DFT results

CsBeAs [P4/nmm] by HSE06 => theoretical E_gap 1.26 eV
tetragonal SnGa2S [I-42d] by r2SCAN+SOC => electron effective mass 0.05 m_e
orthorhombic Zn2Cu3Y [Cmmm] by PBEsol (remark: without LO-TO splitting) => ω_max(Γ) 273 1/cm
tetragonal SnY2MgN4 [I-42m] by PET-OMat-S (machine-learned potential) (remark: without LO-TO splitting) => ω_max(Γ) 582 1/cm
Sc2Te2Se [Cc] by evGW0@PBEsol => theoretical E_gap 1.61 eV
orthorhombic Pd2AuNi3Cr2 [Fmmm] by BEEF-vdW => density of states N(E) averaged over approximately EF ± 0.4 eV 1.291 states/eV per atom, spin polarisation near the Fermi level 69.17 %, largest single-site spin moment (m_max) 3.068 Bohr magnetons, ΔH_mix relative to CrAu2Pd (P4/mmm) and CrNi2Pd (P4/mmm) 59.65 meV atom⁻¹
monoclinic HgAgPS4 [Pc] by PET-OMAD-S+D3(BJ) (machine-learned potential) => Hill-averaged shear modulus GH 20.10 GPa, modulus of elasticity (Hill average) 52.34 GPa, Poisson's ratio (Voigt–Reuss–Hill average) 0.302, aggregate compressional wave velocity VP 3.575 km s⁻¹, polycrystalline transverse sound velocity 1.903 km s⁻¹, ΘD (elastic) 233.2 K
monoclinic TlK2CsF4 [Cm] by r2SCAN-L => E_form -2.52 eV per atom